Ga₂Al₃P₄As (space group R3m, rhombohedral), (112̄0) face, 3.9 Å thick film / PET-OMat-S (machine-learned potential) / γ_surf: 0.62 J/m²